DFT results

Within r2SCAN molecular dynamics, the recoil ejection of F from the surface of bare amorphous HfO₂ plus 0.8 HF/nm² (F coordinated to 1 Hf of the surface and sitting 0.21 Å below the top atom, one run after a 7.94 eV kick straight out along the normal, lateral cell area 1.19 nm², 0 K) (remark: the fragment may still share charge with the slab where its flight was stopped; a learned potential made the glass) is found to have an atomic-sphere-projected spin magnetic moment of the fluorine at 6.2 fs into the trajectory of 0.00 μ_B, an atomic-sphere-projected spin magnetic moment of the fluorine at 13.25 fs into the trajectory of 0.00 μ_B, an atomic-sphere-projected spin magnetic moment of the fluorine at 19.95 fs into the trajectory of 0.00 μ_B, an atomic-sphere-projected spin magnetic moment of the fluorine at 28.84 fs into the trajectory of 0.00 μ_B, an atomic-sphere-projected spin magnetic moment of the fluorine at 37.84 fs into the trajectory of 0.00 μ_B and an atomic-sphere-projected spin magnetic moment of the fluorine at 48.34 fs into the trajectory of 0.28 μ_B.